Simulation summary

crystal	case	functional	remark	result
diffusion of the Sc self-interstitial along the coincidence interface of Al3Sc(111) with two sheets of graphene	graphene strained by 1.8% and 1.8% to fit a 3:16 surface-cell match at 30° rotation	r2SCAN+rVV10	the same calculation in r2SCAN missed its lab check; an idealized interface; the defect's lowest form includes an antisite, and might come apart; a path might leave an antisite behind	lowest-direction migration energy relative to bulk 0.12 eV; migration barrier in the easiest direction minus the bulk's, plus the segregation energy -4.02 eV
Al SIA diffusion along the Σ3(111)[1-10] STGB of CsCl-type RuAl	-	DFT-PBEsol	not checked against measurements; the defect's lowest form includes an antisite, and might come apart; a path might leave an antisite behind	lowest-direction migration energy relative to bulk 1.40 eV; migration barrier in the easiest direction minus the bulk's, plus the segregation energy -2.85 eV
diffusion of the Si self-interstitial along the coincidence interface of Si-terminated CoSi2(111) with Ti(0001)	near-coincidence match 7:12, rotated through 10.9°, Ti layer strained in plane by -2.2% and -2.2%	DFT-PBEsol	the same calculation in r2SCAN missed its lab check; an idealized interface; may depend on the cell's width; metastable, as the host can rebuild around the defect; the defect probably lies lower away from the interface; not relaxed in its magnetic state; the defect's lowest form includes an antisite, and might come apart; the interface was relaxed in a higher electronic state	lowest-direction migration energy relative to bulk -1.53 eV; migration barrier in the easiest direction minus the bulk's, plus the segregation energy -2.98 eV
diffusion of the Si self-interstitial along the coincidence interface of B20 CoSi(001) with Ti-terminated TiN(111)	6:15 lattice match, 0° rotation, strains of 1.5% and -2.4% in TiN	DFT-r2SCAN	this method missed its lab check; an idealized interface; the host has moments that may be an artifact; not relaxed in its magnetic state; the defect's lowest form includes an antisite, and might come apart; the interface was relaxed in a higher electronic state	lowest-direction migration energy relative to bulk 1.36 eV; migration barrier in the easiest direction minus the bulk's, plus the segregation energy -3.24 eV
diffusion of the Al interstitial or interstitialcy along the Σ19 (331)[1-10] symmetric tilt grain boundary in diamond-cubic Si	q = +1	DFT-r2SCAN	not checked against measurements; no finite-size charge correction; not relaxed in its magnetic state	lowest-direction migration energy relative to bulk -0.59 eV
diffusion of the Al self-interstitial along the Σ7 (321)[-111] symmetric tilt grain boundary in CsCl-type NiAl	-	RPBE	not checked against measurements; a path might leave an antisite behind; may depend on the cell's width; the defect's lowest form includes an antisite, and might come apart	lowest-direction migration energy relative to bulk 0.61 eV; migration barrier in the easiest direction minus the bulk's, plus the segregation energy -3.02 eV
diffusion of the Si self-interstitial along the Σ11 (113)[1-10] symmetric tilt grain boundary in fluorite NiSi2	-	DFT-r2SCAN	not checked against measurements; the defect's lowest form includes an antisite, and might come apart	lowest-direction migration energy relative to bulk 0.07 eV; migration barrier in the easiest direction minus the bulk's, plus the segregation energy -3.40 eV
diffusion of the Al self-interstitial along the coincidence interface of CoAl(110) with Si-terminated 3C-SiC(111)	8:11 lattice match, 12.4° rotation, strains of 3.1% and -3.3% in SiC	RPBE	the same calculation in r2SCAN missed its lab check; an idealized interface; metastable, as the host can rebuild around the defect; the host has moments that may be an artifact; not relaxed in its magnetic state; may depend on the cell's width; the defect's lowest form includes an antisite, and might come apart; a path might leave an antisite behind; the interface was relaxed in a higher electronic state	lowest-direction migration energy relative to bulk 0.93 eV; migration barrier in the easiest direction minus the bulk's, plus the segregation energy -3.76 eV
diffusion of the Ti self-interstitial along the coincidence interface of C54 TiSi2(001) with two sheets of graphene	matched at 1:4 surface cells, rotated by 0.1°, graphene strained by -2.8% and -3.4%, with a the shortest axis and c the longest	RPBE+D4	the same calculation in r2SCAN missed its lab check; an idealized interface; the defect's lowest form includes an antisite, and might come apart; its dispersion energy is unsure; a path might leave an antisite behind	lowest-direction migration energy relative to bulk 1.41 eV; migration barrier in the easiest direction minus the bulk's, plus the segregation energy -2.46 eV
diffusion of the Ni self-interstitial along the metastable form of the coincidence interface of Si-terminated NiSi2(111) with N-terminated TiN(111)	7:12 lattice match, 10.9° rotation, strains of -2.8% and -2.8% in TiN	DFT-r2SCAN	this method missed its lab check; an idealized interface; the defect's lowest form includes an antisite, and might come apart; a path might leave an antisite behind; the clean interface may be only metastable	lowest-direction migration energy relative to bulk 0.21 eV; migration barrier in the easiest direction minus the bulk's, plus the segregation energy -1.84 eV
diffusion of the Ni self-interstitial along the coincidence interface of Si-terminated NiSi2(111) with Si-terminated 3C-SiC(111)	9:13 lattice match, 13.9° rotation, strains of 2.9% and 2.9% in SiC	RPBE	the same calculation in r2SCAN missed its lab check; an idealized interface; the defect's lowest form includes an antisite, and might come apart; a path might leave an antisite behind	lowest-direction migration energy relative to bulk 0.69 eV; migration barrier in the easiest direction minus the bulk's, plus the segregation energy -0.85 eV
diffusion of the Si self-interstitial along the Σ9 (221)[1-10] symmetric tilt grain boundary in fluorite CoSi2	-	DFT-PBEsol	not checked against measurements; a path might leave an antisite behind; the defect's lowest form includes an antisite, and might come apart	lowest-direction migration energy relative to bulk -2.05 eV; migration barrier in the easiest direction minus the bulk's, plus the segregation energy -2.70 eV